Calculated properties

| Compound | Symmetry | System | Functional | Energy relative to the unstrained cell [meV/atom] | Mean in-plane stress, positive in tension [GPa] |
|---|---|---|---|---|---|
| tetragonal RbCdSb | P4/nmm, no. 129 | +1.2% biaxial strain in the (001) plane | PET-OMAD-S+D3(BJ) (machine-learned potential) | 1.371 | 0.583 |